According to DFT-r2SCAN, Mg substituting for Ca in Ca2PdCuP2 in P-6m2 (1 in 18) has a lattice parameter a of 4.017 Å, a length of lattice vector c of 8.162 Å, an avg. dopant–NN distance (12 neighbors) of 3.045 Å and a volumetric strain based on volume per atom of -1.004 %.
At the GAM level, the (110) surface of Cu2Al5 in I4/mmm (9.9 Å film) shows an E_vac − EF of 4.31 eV.
At the DFT-r2SCAN level, Fe₃InPb₂ in Cmmm shows a lattice parameter a of 5.424 Å, a b-axis length of 9.386 Å, a length of lattice vector c of 4.705 Å, a density of 9.660 g/cm3, an average nearest-neighbour interatomic distance of 2.749 Å and a mean Pb–neighbor distance (6 nearest neighbors) of 2.826 Å.
According to r2SCAN+D3(BJ), a neutral Zn-on-Sn antisite defect (ZnSn) in CdZn₃Sn₂O₈ in R3̄m (28-atom supercell, elemental reference states) has a formation energy E_f of 3.66 eV.
At the PBEsol+D3(BJ) level, Ge₄P₅N₃ in R3 shows a mean density of states in a window of roughly ±0.4 eV centred on EF of 0.213 states/eV per atom.
According to DFT-r2SCAN, a film with its surfaces parallel to the (100) planes of W₂RuNi (approximately 8 Å in thickness, {110}-oriented in the parent tetragonal frame, iridium in place of the outermost nickel) has a mean density of states in a window of roughly ±0.2 eV centred on EF of 0.959 states/eV per atom.
According to DFT-r2SCAN, substitutional Pd on the In site (PdIn) (site 2 of 2) in Ti₂In₅ in P4/mbm (1 of 20 replaced) has a mean density of states in a window of roughly ±0.4 eV centred on EF of 0.667 states/eV per atom.
According to DFT-r2SCAN, Y₂PdSe in R3̄m has a formation enthalpy of -1.42 eV/atom.
At the r2SCAN+SOC level, Ti₂PtSiGe in Pmc2₁ shows a volume per atom of 15.2 A^3/atom.
At the DFT-PBEsol level, In₇N₂PAs₄ in Imm2 shows a formation enthalpy of 0.00 eV/atom.
At the DFT-r2SCAN level, Pd substituting for W in WRh3 in P63/mmc (1 in 6) shows a lattice parameter a of 5.463 Å, a length of lattice vector c of 4.350 Å, an avg. dopant–NN distance (12 neighbors) of 2.736 Å and a volumetric strain based on volume per atom of 0.104 %.
According to vdW-DF-C09, the (110) surface of ScHfIrPd in F-43m (4.6 Å film) (remark: doubtful: it includes the strain energy of another functional's geometry) has a surface energy of 1.87 J m-2.
According to DFT-r2SCAN, K substituting for Ti in C54 TiSi2 (6.25% K) has a lattice parameter a of 4.806 Å, a b-axis length of 8.336 Å, a length of lattice vector c of 8.655 Å, an avg. dopant–NN distance (10 neighbors) of 2.896 Å and a volumetric strain based on volume per atom of 3.493 %.
According to optB88-vdW, substitutional Pt on the Pd site (PtPd) in Pd₂P in Fm3̄m (1 of 16 replaced) (remark: doubtful: it includes the strain energy of another functional's geometry) has a substitution energy E_sub of 0.12 eV.
According to vdW-DF-cx, the (101) surface of NiCu4 in I4/mmm (9.9 Å film) has a computed energy band gap of 0.00 eV. In experiments on bulk Cu0.8Ni0.2 (alloy), the band gap is 0 eV (metallic, no gap).
According to DFT-r2SCAN, the (112̄0) facet of B₂NP in R3m (film thickness 7.3 Å) has an E_vac − E_CBM of 4.57 eV.